{"formula": "MgCoAs2O7", "sg": "P2_1/c, #14", "xc": "r2SCAN+U shifted to the HSE06 gap", "E_onset (direct absorption, α = 1/μm) [eV]": 4.54, "calculated energy difference ΔE (absorption onset minus band gap) [eV]": 0.52, "E_onset (direct absorption, α = 10/μm) [eV]": 5.70, "direct-transition absorption coefficient α(589 nm) [per μm]": 0.00, "ideal solar cell efficiency for a 0.5 μm thick absorber with direct absorption only [%]": 0.0}
{"formula": "RbPuBrCl3", "sg": "C2/m, #12", "xc": "r2SCAN+rVV10 shifted to the HSE06 gap", "E_onset (direct absorption, α = 1/μm) [eV]": 3.31, "calculated energy difference ΔE (absorption onset minus band gap) [eV]": 0.01, "E_onset (direct absorption, α = 10/μm) [eV]": 5.63, "direct-transition absorption coefficient α(589 nm) [per μm]": 0.00, "ideal solar cell efficiency for a 0.5 μm thick absorber with direct absorption only [%]": 1.8}
{"formula": "Na4GaCr3O8", "sg": "R-3m", "xc": "r2SCAN+U shifted to the HSE06 gap", "E_onset (direct absorption, α = 1/μm) [eV]": 5.22, "calculated energy difference ΔE (absorption onset minus band gap) [eV]": 0.28, "E_onset (direct absorption, α = 10/μm) [eV]": 5.49, "direct-transition absorption coefficient α(589 nm) [per μm]": 0.00, "ideal solar cell efficiency for a 0.5 μm thick absorber with direct absorption only [%]": 0.0}
{"formula": "Cs2RbMg3H9", "sg": "R-3m", "xc": "r2SCAN shifted to the HSE06 gap", "E_onset (direct absorption, α = 1/μm) [eV]": 4.57, "calculated energy difference ΔE (absorption onset minus band gap) [eV]": 0.75, "E_onset (direct absorption, α = 10/μm) [eV]": 5.32, "direct-transition absorption coefficient α(589 nm) [per μm]": 0.00, "ideal solar cell efficiency for a 0.5 μm thick absorber with direct absorption only [%]": 0.0}
{"formula": "C32H28N2O6S2", "sg": "P-1, #2", "xc": "r2SCAN+rVV10 shifted to the HSE06 gap", "E_onset (direct absorption, α = 1/μm) [eV]": 3.12, "calculated energy difference ΔE (absorption onset minus band gap) [eV]": 0.01, "E_onset (direct absorption, α = 10/μm) [eV]": 3.12, "direct-transition absorption coefficient α(589 nm) [per μm]": 0.00, "ideal solar cell efficiency for a 0.5 μm thick absorber with direct absorption only [%]": 3.1}
{"formula": "InTaF6", "sg": "R-3m, #166", "xc": "r2SCAN shifted to the HSE06 gap", "E_onset (direct absorption, α = 1/μm) [eV]": 4.95, "calculated energy difference ΔE (absorption onset minus band gap) [eV]": 0.14, "E_onset (direct absorption, α = 10/μm) [eV]": 5.17, "direct-transition absorption coefficient α(589 nm) [per μm]": 0.00, "ideal solar cell efficiency for a 0.5 μm thick absorber with direct absorption only [%]": 0.0}
{"formula": "LaSbO4", "sg": "P2_1/c, #14", "xc": "r2SCAN shifted to the HSE06 gap", "E_onset (direct absorption, α = 1/μm) [eV]": 5.45, "calculated energy difference ΔE (absorption onset minus band gap) [eV]": 0.48, "E_onset (direct absorption, α = 10/μm) [eV]": 5.98, "direct-transition absorption coefficient α(589 nm) [per μm]": 0.00, "ideal solar cell efficiency for a 0.5 μm thick absorber with direct absorption only [%]": 0.0}
{"formula": "Tl2SbOF5", "sg": "I4mm, #107", "xc": "r2SCAN+rVV10 shifted to the HSE06 gap", "E_onset (direct absorption, α = 1/μm) [eV]": 4.24, "calculated energy difference ΔE (absorption onset minus band gap) [eV]": 0.00, "E_onset (direct absorption, α = 10/μm) [eV]": 4.44, "direct-transition absorption coefficient α(589 nm) [per μm]": 0.00, "ideal solar cell efficiency for a 0.5 μm thick absorber with direct absorption only [%]": 0.0}